Simulation summary

| crystal | space group | case | functional | remark | Q_Bader(As), q = +3 [e] |
|---|---|---|---|---|---|
| cubic ordered Mg₀.₁₂₅Zn₀.₈₇₅Se | F4̄3m | interstitial arsenic atom (Asᵢ), ordered alloy | DFT-r2SCAN | the guest may have taken a host atom's site | 0.57 |